Computed values

Calculations on a neutral missing tin atom (v_Sn) in cubic AgAuSn (space group F-43m, cubic) (24-atom supercell, referenced to the pure elements) with GGA-PBEsol (remark: doubtful) yield a formation energy of 2.3 eV. With GGA-PBEsol, we obtain for a neutral Ge vacancy (next to 2 S and 4 Se) in Sn2Ge3S2Se3 (space group Cm) (30-atom cell, from the pure elements) a formation energy of 0.4 eV. Calculations on a neutral missing zinc atom (v_Zn) in tetragonal Zr2AuZn (space group P4/mmm, tetragonal) (32-atom supercell, referenced to the pure elements) with HSE (remark: doubtful: it includes the strain energy of another functional's geometry) yield a formation energy of 2.1 eV. With optB88-vdW, we obtain for a neutral oxygen interstitial (O_i) in orthorhombic HfNb2IrO8 (space group Cmmm, orthorhombic) (24-atom supercell, referenced to the pure elements) (remark: doubtful: it includes the strain energy of another functional's geometry) a formation energy of -0.5 eV. Calculations on a neutral silver antisite on the bismuth site (Ag_Bi) in triclinic YAg9Bi2 (space group P-1, triclinic) (36-atom supercell, referenced to the pure elements) with vdW-DF2 (remark: doubtful: it includes the strain energy of another functional's geometry) yield a formation energy of -0.6 eV. With r²SCAN+D3(BJ), we obtain for a neutral H interstitial in Hf4Se5Te3 (space group Pm) (24-atom cell, from the pure elements) a formation energy of 1.1 eV. Calculations on a neutral arsenic antisite on the gallium site (As_Ga) (site 4 of 4) in monoclinic InGa4AsSb4 (space group Cm, monoclinic) (30-atom supercell, referenced to the pure elements) with N12 (remark: doubtful: it includes the strain energy of another functional's geometry) yield a formation energy of 1.2 eV. With r²SCAN+SOC, we obtain for a neutral missing aluminum atom (v_Al) (site 1 of 2) in rhombohedral Pt2NiCuAl2 (space group R3m, rhombohedral) (24-atom supercell, referenced to the pure elements) (remark: doubtful: it includes the strain energy of another functional's geometry) a formation energy of 3.1 eV.